KEu2Cd2Sb3 [Pnma]; r2SCAN+rVV10; partial DOS of Eu 5d states at E_F per eV and Eu atom: 0.055; partial DOS of Eu 4f states at E_F per eV and Eu atom: 0.25; partial DOS of Cd 4d states at E_F per eV and Cd atom: 0.001; partial DOS of Sb 5s states at E_F per eV and Sb atom: 0.002; partial DOS of Sb 5p states at E_F per eV and Sb atom: 0.052
Y3GeTe2 [Immm]; r2SCAN+rVV10; partial DOS of Y 4d states at E_F per eV and Y atom: 0.53; partial DOS of Ge 4s states at E_F per eV and Ge atom: 0.003; partial DOS of Ge 4p states at E_F per eV and Ge atom: 0.098; partial DOS of Te 5s states at E_F per eV and Te atom: 0.003; partial DOS of Te 5p states at E_F per eV and Te atom: 0.063
Pt5Ga2 [Pnma]; DFT-r2SCAN; partial DOS of Pt 5d states at E_F per eV and Pt atom: 0.48; partial DOS of Ga 4s states at E_F per eV and Ga atom: 0.060; partial DOS of Ga 4p states at E_F per eV and Ga atom: 0.13
NbZn15 [P-6m2]; DFT-r2SCAN; partial DOS of Nb 4d states at E_F per eV and Nb atom: 1.71; partial DOS of Zn 3d states at E_F per eV and Zn atom: 0.012
rhombohedral Co₃RhZr₄ [R3̄m]; DFT-r2SCAN; partial DOS of Zr 4d states at E_F per eV and Zr atom: 0.75; partial DOS of Co 3d states at E_F per eV and Co atom: 0.24; partial DOS of Rh 4d states at E_F per eV and Rh atom: 0.19
orthorhombic FeGeMn [Pnma]; DFT-r2SCAN; partial DOS of Mn 3d states at E_F per eV and Mn atom: 0.30; partial DOS of Fe 3d states at E_F per eV and Fe atom: 0.35; partial DOS of Ge 4s states at E_F per eV and Ge atom: 0.028; partial DOS of Ge 4p states at E_F per eV and Ge atom: 0.17
La2IrAuGa [P21/m]; DFT-r2SCAN; partial DOS of La 5d states at E_F per eV and La atom: 0.94; partial DOS of La 4f states at E_F per eV and La atom: 0.11; partial DOS of Ir 5d states at E_F per eV and Ir atom: 0.36; partial DOS of Au 5d states at E_F per eV and Au atom: 0.083; partial DOS of Ga 4s states at E_F per eV and Ga atom: 0.053; partial DOS of Ga 4p states at E_F per eV and Ga atom: 0.81
rhombohedral Ac₄Ce₃LaN₈ [R3̄m]; DFT-r2SCAN; partial DOS of N 2p states at E_F per eV and N atom: 0.033
orthorhombic Mo₃Ta₄V [Pmmm]; DFT-r2SCAN; partial DOS of Ta 5d states at E_F per eV and Ta atom: 0.55; partial DOS of V 3d states at E_F per eV and V atom: 1.19; partial DOS of Mo 4d states at E_F per eV and Mo atom: 0.64
cubic InNiSb [F4̄3m]; DFT-r2SCAN; partial DOS of Ni 3d states at E_F per eV and Ni atom: 0.43; partial DOS of In 5s states at E_F per eV and In atom: 0.14; partial DOS of In 5p states at E_F per eV and In atom: 0.11; partial DOS of Sb 5s states at E_F per eV and Sb atom: 0.059; partial DOS of Sb 5p states at E_F per eV and Sb atom: 0.23
Ca2Ni4GaSi3 [P-4m2]; DFT-r2SCAN; partial DOS of Ca 3d states at E_F per eV and Ca atom: 0.43; partial DOS of Ni 3d states at E_F per eV and Ni atom: 0.59; partial DOS of Ga 4s states at E_F per eV and Ga atom: 0.044; partial DOS of Ga 4p states at E_F per eV and Ga atom: 0.47; partial DOS of Si 3p states at E_F per eV and Si atom: 0.48
monoclinic HfSZr [C2/m]; DFT-r2SCAN; partial DOS of Hf 5d states at E_F per eV and Hf atom: 0.33; partial DOS of Zr 4d states at E_F per eV and Zr atom: 0.41; partial DOS of S 3p states at E_F per eV and S atom: 0.025
hexagonal Hf₃In₃Ir₂ [P6̄2m]; DFT-r2SCAN; partial DOS of Hf 5d states at E_F per eV and Hf atom: 0.31; partial DOS of Ir 5d states at E_F per eV and Ir atom: 0.38; partial DOS of In 5s states at E_F per eV and In atom: 0.023; partial DOS of In 5p states at E_F per eV and In atom: 0.14
Y2CrB6 [Pbam]; DFT-r2SCAN; partial DOS of Y 4d states at E_F per eV and Y atom: 0.37; partial DOS of Cr 3d states at E_F per eV and Cr atom: 0.77; partial DOS of B 2p states at E_F per eV and B atom: 0.084
BaAgSn2S6 [C2/c]; r2SCAN+rVV10; partial DOS of Ag 4d states at E_F per eV and Ag atom: 0.63; partial DOS of Ba 5d states at E_F per eV and Ba atom: 0.039; partial DOS of Sn 5s states at E_F per eV and Sn atom: 0.008; partial DOS of Sn 5p states at E_F per eV and Sn atom: 0.023; partial DOS of S 3p states at E_F per eV and S atom: 0.39
orthorhombic Al₃AuHf₂ [Fmmm]; DFT-r2SCAN; partial DOS of Hf 5d states at E_F per eV and Hf atom: 0.58; partial DOS of Au 5d states at E_F per eV and Au atom: 0.085; partial DOS of Al 3p states at E_F per eV and Al atom: 0.090